DFT results

According to r²SCAN+rVV10, CoTe$_2$I (space group P-1) has a magnetic moment per atom of 0.00 μB/atom.
At the DFT (r2SCAN) level, Na$_2$Au$_2$PuSe$_4$ (space group C2/m) shows a magnetic moment per atom of 0.00 μB/atom.
At the DFT (r2SCAN) level, ZrNi$_{15}$In$_4$ (space group P4/mmm) shows a magnetic moment per atom of 0.17 μB/atom.
At the DFT (r2SCAN) level, BaBePuN$_3$ (space group P2$_1$/m) shows a magnetic moment per atom of 0.50 μB/atom.
At the DFT (r2SCAN) level, Ni$_2$Rh$_6$Pd (space group C2/m) shows a magnetic moment per atom of 0.57 μB/atom.
At the DFT (r2SCAN) level, TiNiIrZn (space group F-43m) shows a magnetic moment per atom of 0.09 μB/atom.
According to r²SCAN+rVV10, CsLaMnS$_3$ (space group Cmcm) has a magnetic moment per atom of 0.00 μB/atom.
According to DFT (r2SCAN), CrRuZn$_2$ (space group P4mm) has a magnetic moment per atom of 0.00 μB/atom.
According to DFT (r2SCAN), Ba$_3$CuSb$_2$O$_9$ (space group C2/m) has a magnetic moment per atom of 0.00 μB/atom.
At the DFT (r2SCAN) level, Ti4FeRh3 (space group P4/mmm) shows a magnetic moment per atom of 0.01 μB/atom.
According to DFT (r2SCAN), Sc2FeAl4Si2 (space group I4/mmm) has a magnetic moment per atom of 0.00 μB/atom.
At the DFT (r2SCAN) level, Ca2ScRuO6 (space group P21/c) shows a magnetic moment per atom of 0.00 μB/atom.
According to r²SCAN+U, K$_2$Mn$_3$V$_2$O$_8$(CO$_3$) (space group P6$_3$/m) has a magnetic moment per atom of 0.00 μB/atom.
According to DFT (r2SCAN), Y$_3$Mn$_2$Co$_7$ (space group R-3m) has a magnetic moment per atom of 1.28 μB/atom.
At the DFT (r2SCAN) level, PuH$_2$CP$_2$O$_6$ (space group C2/m) shows a magnetic moment per atom of 0.33 μB/atom.
At the r²SCAN+U level, MgCoF$_4$ (space group I4$_1$md) shows a magnetic moment per atom of 0.00 μB/atom.
At the r²SCAN+U level, CaCuO$_2$ (space group Pnma) shows a magnetic moment per atom of 0.00 μB/atom.
According to DFT (r2SCAN), Ba$_4$Cu$_6$F$_{19}$ (space group I23) has a magnetic moment per atom of 0.17 μB/atom.
According to r²SCAN+U+rVV10, Rb$_2$NiBr$_5$ (space group I4mm) has a magnetic moment per atom of 0.12 μB/atom.
According to DFT (r2SCAN), LiLa$_4$PdO$_8$ (space group Cmmm) has a magnetic moment per atom of 0.00 μB/atom.
At the r²SCAN+U level, Ba$_2$Cu$_2$RhO$_6$ (space group C2/m) shows a magnetic moment per atom of 0.27 μB/atom.
According to DFT (r2SCAN), Na$_4$NpO$_5$ (space group I4/m) has a magnetic moment per atom of 0.00 μB/atom.
According to DFT (r2SCAN), Sc$_3$CoAg (space group Fmmm) has a magnetic moment per atom of 0.00 μB/atom.
At the DFT (r2SCAN) level, Ca$_3$La (space group P4/nmm) shows a magnetic moment per atom of 0.00 μB/atom.